DFT results

IrLaO5Y [C2/m]
functional: r²SCAN
mean atomic volume: 14.1 Å³/atom

ThNi2Pt3 [P6/mmm]
functional: r²SCAN
mean atomic volume: 16.5 Å³/atom